* In4Al3N7 in R3m: PET-OMAD-S (machine-learned potential) B_0 195 GPa
* Rb3KMg2Pb2 in Pm: PET-OMAD-S (machine-learned potential) B_0 10 GPa
* VIr4Co3 in I4/mmm: PBEsol B_0 284 GPa
* Ta12NiRh3 in Fm-3: PET-OMat-S (machine-learned potential) B_0 202 GPa
* TaVSi2 in R-3m: PET-MAD-S 1.6 (machine-learned potential) B_0 152 GPa
* Lu2Bi4O9 in C2/m: MACE-MPA-0 (machine-learned potential) B_0 84 GPa
* MnCuCoAl in F-43m: PBEsol B_0 164 GPa
* NbMoAgAl5 in Pmm2: PET-OMAD-S (machine-learned potential) B_0 129 GPa
* CsHP2MoO9 in P21/c: HSE06 B_0 19 GPa
* Mg3NiAu2 in P4/mmm: PET-OMat-S (machine-learned potential) B_0 82 GPa
* HgTa2O6 in P42/mnm: r2SCAN B_0 200 GPa
* Nb2CoAl3 in R-3m: PBEsol B_0 171 GPa